First-principles data

orthorhombic ZnIrSr (010) surface (Cmcm) by r2SCAN meta-GGA → surface formation energy 0.89 J/m²
CuCr2N3 (R-3m) by r2SCAN meta-GGA → enthalpy of formation -0.32 eV per atom
Ni2PtGa3 (P212121), (013) surface, no spin by r2SCAN meta-GGA → E_vac − E_F 4.77 eV
orthorhombic W2Ti9O24 (C222) by r2SCAN+U → average volume per atom 12.0 A^3/atom
NaCu4Sb (F-43m) by DFT (PBEsol) → modulus of rigidity (G) 52 GPa, elastic modulus (E) 133 GPa
Y2(SO4)3 (R-3c) by r2SCAN meta-GGA → modulus of rigidity (G) 19 GPa, elastic modulus (E) 49 GPa
monoclinic Ag2Ba5As2S (C2/m) by HSE06 hybrid DFT → theoretical lowest direct bandgap 1.44 eV, theoretical energy gap including spin-orbit interaction 1.11 eV
trigonal Sc20KAs16Te8 (P-3m1) by r2SCAN meta-GGA → theoretical bandgap 0.00 eV